DFT results

According to transition-state theory on r2SCAN+rVV10, the reaction RuO4 → RuO3* + O* on bare Ir(111) (1.02 nm² cell, gas at 10 Pa) (remark: this method missed its lab check on sticking probabilities; a higher saddle may lie on the way; a lower, reacted state exists; an upper limit; no saddle was found) has a log10 of the reaction probability at 250 °C of 0.0.
According to DD-PBE0, N_O in low-density a-InGaZnO₄ (5.53 g/cm³) (on O site, pre-defect bond distances 1.90 Å to Ga and 2.25/2.25/2.32 Å to In, E_C − E_F = 0, w.r.t. ½N₂ and ½O₂) (remark: a learned potential made the glass; not checked against measurements, and a related check on crystals missed; a single hole may be bound too weakly; one site in one model) has an energy of formation for charge state 0 of 4.90 eV.
At the r²SCAN level, an O atom (bonded to 2 In and 2 Zn; 2.92 Å from the defect) at interstitial H (charge -1; as H on metal; nearest metals Zn at 1.6 Å, In at 1.9 Å, Zn at 2.7 Å, Zn at 2.8 Å and Zn at 2.8 Å) in amorphous In-Zn oxide (In:Zn = 1:2) (remark: not checked against measurements; a learned potential made the glass; the structure isn't a minimum in HSE06; usually not the lowest form at this charge; without the cell's charged background, about 0.2 eV higher per unit of positive charge; with the core hole its sign may differ) shows an O 1s XPS binding energy shift (initial-state approximation) referenced to the mean of all O sites in the defect-free film of 0.38 eV and an initial-state contribution to the O 1s binding energy shift, referenced to the same atom with no defect present of -0.04 eV.
According to PBEsol on HSE06 geometries, the P-H pair (P_Si–Hᵢ) in α-quartz SiO₂ (charge -1, spin 1/2, about C1 symmetry, nucleus: O with 1 Si at 1.59 Å and 1 P at 1.77 Å, 1.77 Å from the atom with the most spin) (remark: this charge is never the stable one) has a ¹⁷O Fermi contact term of -90.0 MHz, a ¹⁷O anisotropic HFCC A_aniso (A∥ = A_iso + 2A_aniso) of -13.7 MHz, an oxygen-17 quadrupole coupling constant (QCC) of -6.50 MHz and a spin density integrated over the atom's Voronoi cell of 0.100 electrons.
According to scalar-relativistic r2SCAN, a pair of neutral Ca and Pb atoms in vacuum (lowest electronic state found, interaction energy divided by the bare nuclear Coulomb repulsion) (remark: not checked against measurements; lacks spin-orbit coupling, which matters here) has a Coulomb screening function at an internuclear distance of 1.6 Å of 0.00137, a Coulomb screening function at an internuclear distance of 1.8 Å of 0.000734, a Coulomb screening function at an internuclear distance of 2 Å of 0.000374, a Coulomb screening function at an internuclear distance of 2.2 Å of 0.000149, a Coulomb screening function at an internuclear distance of 2.4 Å of -1.56e-05 and a Coulomb screening function at an internuclear distance of 2.6 Å of -0.000121.
According to r²SCAN, Cl substituting for Ti at the (131) twin boundary in C54 TiSi2 (one solute atom per 0.73 nm², with a the shortest axis and c the longest) (remark: not checked against measurements; a lower, rearranged form isn't counted) has a ΔW_sep per solute atom (Rice-Wang), solute at the most stable site of either fracture surface, negative for embrittlement of -4.61 eV, an areal change in separation energy caused by the solute, for the most favorable site on either fracture surface of -1.01 J/m2 and an energy to transfer the solute from a substitutional site in bulk TiSi₂ to its most stable site on either fracture surface of -5.85 eV.
At the rev-vdW-DF2 level, CH₃CH₂C* dissociation to CH₃CHC* and H* on the Mo/N termination of β-Mo₂N(001) (remark: this method missed its lab check) shows an activation energy from the adsorbed reactant of 0.34 eV.
According to r²SCAN, an In atom (with a share of the trapped electrons; neighbours O at 2.07, 2.18, 2.27 and 2.62 Å; nearest metal In at 2.78 Å; 2.53 Å from the defect) at interstitial H (charge -1; as a hydroxyl; nearest metals Ga at 2.4 Å, In at 2.5 Å, Ga at 2.6 Å, In at 2.6 Å and In at 2.7 Å) in amorphous In-Ga oxide (In:Ga = 2:1) (remark: such values missed their lab check, which had only other elements; a learned potential made the glass; metals trap two of the electrons, and in HSE06 such forms are almost never as stable as charge +1) has a ¹¹⁵In NQCC (C_Q) of -414 MHz and an EFG asymmetry parameter η of 0.43.